{"compound": "cubic SrTiO3 (Pm-3m) containing 2.1×10²¹ cm⁻³ substitutional W on Ti sites (12.5% site fraction)", "system": "periodically repeated neutral dopants, lattice constants fixed at the undoped r2SCAN values, no SOC", "method": "HSE06 on r²SCAN geometries", "remark": "not checked against measurements", "mean energy of the lowest majority-spin W d level in the conduction band (above the valence band edge) [eV]": 3.51, "bottom of the lowest majority-spin W d level in the conduction band (above the valence band edge) [eV]": 3.48, "top of the lowest majority-spin W d level in the conduction band (above the valence band edge) [eV]": 3.53, "filling of the lowest majority-spin W d level in the conduction band [%]": 97, "share on W of the lowest majority-spin W d level in the conduction band [%]": 36}
{"compound": "InGaZnO4:W (R3m) at a doping concentration of 7.7×10²⁰ cm⁻³ (6.25% of Ga replaced)", "system": "Ga and Zn in separate layers, periodic neutral dopants, undoped r2SCAN lattice, site symmetry 3m, no SOC", "method": "DFT (r2SCAN)", "remark": "not checked against measurements; another form is close in energy, and other methods may prefer it", "mean energy of the lowest majority-spin W d level in the conduction band (above the valence band edge) [eV]": 2.39, "bottom of the lowest majority-spin W d level in the conduction band (above the valence band edge) [eV]": 2.38, "top of the lowest majority-spin W d level in the conduction band (above the valence band edge) [eV]": 2.40, "filling of the lowest majority-spin W d level in the conduction band [%]": 100, "share on W of the lowest majority-spin W d level in the conduction band [%]": 71}